First-principles data

TaRuAs (Pnma) by r2SCAN (remark: metallic, and in good metals electrons carry most of the heat) => Pugh's ratio B/G 2.77, longitudinal speed of sound 5.35 km/s, transverse wave speed cT 2.64 km/s, average sound velocity 2.97 km/s, ΘD 357 K, minimal lattice thermal conductivity (k_min) 0.97 W/(m K)
TiNbSi2P2 (P4mm) by r2SCAN => free-carrier plasma energy without interband screening 3.66 eV, smallest principal value of unscreened ħω_p 2.00 eV, position of the lowest plasmon resonance 20.01 eV, solar absorptivity of the opaque material 51 %, visible light transmittance of a 10 nm film 21 %, energy width ΔE of the hyperbolic window 0.17 eV
CaH2Cl6 (C2/c) by r²SCAN+rVV10 => energy above hull (E_hull) 54 meV per atom, atomization energy per atom 2.85 eV per atom, volumetric mass density 1.88 g/cc
Sn6TeSe3S2 (C2/m) by r²SCAN+rVV10 => enthalpy of formation -0.40 eV per atom
Na2CoS2 (Ibam) by r2SCAN => electron effective mass 6.10 m0
Nb3CAs (Cmcm) by r2SCAN => computed band gap Eg 0.00 eV
Ca2MgScSe4 (P2/m) by r2SCAN => mean Bader charge on calcium atoms 1.45 e, mean Bader charge on magnesium atoms 1.69 e, mean Bader charge on scandium atoms 1.66 e, mean Bader charge on selenium atoms -1.56 e
Pd12Zn3As (P4/mmm) by r2SCAN => imaginary part of the interband dielectric function at 3 eV 12, imaginary part of the interband dielectric function at 5 eV 5.8
K2NaOCl (Amm2) by r²SCAN+rVV10 => energy separation ΔE to the next valence band 0.00 eV
Hf2ZrC3 (Pnma) by r2SCAN => K0 241 GPa
Gd2In (P63/mmc) by r2SCAN => Gd 5d partial density of states at the Fermi level per eV per Gd atom 0.93, Gd 4f partial density of states at the Fermi level per eV per Gd atom 0.030, In 5s partial density of states at the Fermi level per eV per In atom 0.017, In 5p partial density of states at the Fermi level per eV per In atom 0.51
YV2Fe10 (Immm) by r2SCAN => 4d-projected electron count per Y site in the occupied bands 2.4, Y 4d-band center vs. EF (occupied states) -2.40 eV, 3d-projected electron count per V site in the occupied bands 3.9, V 3d-band center vs. EF (occupied states) -2.29 eV, 3d-projected electron count per Fe site in the occupied bands 6.8, Fe 3d-band center vs. EF (occupied states) -2.60 eV
BaSm2NiO5 (Immm) by r²SCAN+U => hole effective mass along the a axis 0.76 m0, effective hole mass along the crystallographic c axis 4.1 m0, hole effective mass along b 12 m0
Sc2Nb2C3 (C2/m) by r2SCAN => mean atomic volume 13.5 Å³/atom
Cs3Bi2Br9 perovskite by r²SCAN+rVV10 => 5p-projected electron count per Cs site in the occupied bands 6.0, occupied Cs 5p band center relative to the valence band maximum -7.13 eV, 6s-projected electron count per Bi site in the occupied bands 2.0, occupied Bi 6s band center relative to the valence band maximum -9.50 eV, 6p-projected electron count per Bi site in the occupied bands 2.1, 4p-projected electron count per Br site in the occupied bands 5.5
Sc5NiCu4 (P4/mmm) by r2SCAN => shortest Sc–Ni bond length 2.74 Å, shortest Sc–Cu bond length 2.79 Å
C24H12B2N4S4 (P-1) by r²SCAN+rVV10 => 2p-projected electron count per N site in the occupied bands 3.4, occupied N 2p band center relative to the valence band maximum -3.95 eV, 3p-projected electron count per S site in the occupied bands 4.0, occupied S 3p band center relative to the valence band maximum -3.07 eV
C11H13N5O4S (P-1) by r²SCAN + spin-orbit coupling => valence-band spin splitting Δv 0.00 meV, valence-band spin-splitting coefficient α 0.00 eV Å, SOC-induced conduction-band spin splitting 0.00 meV, CB spin-splitting coefficient α 0.00 eV Å
K3Cu(CN)4 (R3c) by r2SCAN => Pugh's ratio B/G 2.66, longitudinal speed of sound 3.67 km/s, transverse wave speed cT 1.84 km/s, average sound velocity 2.06 km/s, ΘD 230 K, minimal lattice thermal conductivity (k_min) 0.57 W/(m K)
Bi(NO3)(SeO3) (C2/c) by r²SCAN+rVV10 => effective mass of conduction electrons along a direction inclined 8° to the reciprocal lattice vector a* 3.0 m0, b-axis electron effective mass 3.5 m0, electron effective mass in a direction tilted 8 degrees from the c axis 13 m0
Pb2RuCl8 (C2/m) by r²SCAN+rVV10 shifted to the HSE06 gap => refractive index at 589 nm for light polarized along b 1.99, n(589 nm) at 9° from the a axis 2.10, principal refractive index at 589 nm (axis nearly normal to the ab plane) 2.45
Mg3Zr13 (Amm2) by r2SCAN => mean Bader charge on magnesium atoms 1.29 e, mean Bader charge on zirconium atoms -0.30 e
C18H8B2N4S4 (P-1) by r²SCAN+rVV10 => hole effective mass mh* at 3° from [010] 1.4 m0, hole mass 8° off the ab-plane normal 9.5 m0, valence-band hole effective mass at an angle of 2° to the reciprocal axis a* 27 m0
Ba2GaRuO6 (Fm-3m) by r2SCAN => mean Ba Bader volume 20.1 Å^3, mean Ga Bader volume 7.1 Å^3, mean Ru Bader volume 9.8 Å^3, mean O Bader volume 11.7 Å^3
MgB2O4 (Pbcn) by r2SCAN => enthalpy of formation -2.69 eV per atom
RbAgPaSe3 (Cmcm) by r²SCAN+rVV10 => magnetic moment per atom 0.00 μB/atom
Mg5AgAu4 (P4/mmm) by r2SCAN => ρλ along the worst axis 10.7 ×10⁻¹⁶ Ω m²
Rb2Sn(OH)6 (R-3) by r2SCAN => 4p-projected electron count per Rb site in the occupied bands 6.0, occupied Rb 4p band center relative to the valence band maximum -8.14 eV, 5s-projected electron count per Sn site in the occupied bands 0.7, occupied Sn 5s band center relative to the valence band maximum -6.19 eV, 5p-projected electron count per Sn site in the occupied bands 1.0, occupied Sn 5p band center relative to the valence band maximum -3.62 eV
YScAl2 (Fm-3m) by r2SCAN => λ at the reflectance dip 430 nm, reflectivity at the dip 54 %
Pd8Al2B (C2/m) by r2SCAN => mean Pd Bader volume 16.9 Å^3, mean Al Bader volume 6.3 Å^3, mean B Bader volume 7.2 Å^3
Nb2Fe2BiSb (Pm) by r²SCAN shifted to the HSE06 gap => long-wavelength index of refraction 4.44, high-frequency relative permittivity 19.7, optical constant n at 589 nm 6.29, Δn (long-wavelength limit) 0.002, refractive-index anisotropy at 589 nm 0.036, absorption threshold for vertical transitions at α = 1 μm⁻¹ 2.06 eV
C12H21CuN2Si (P-1) by r²SCAN+rVV10 shifted to the HSE06 gap => long-wavelength index of refraction 1.73, high-frequency relative permittivity 2.99, optical constant n at 589 nm 1.77, Δn (long-wavelength limit) 0.206, refractive-index anisotropy at 589 nm 0.243, Abbe number (νd) 24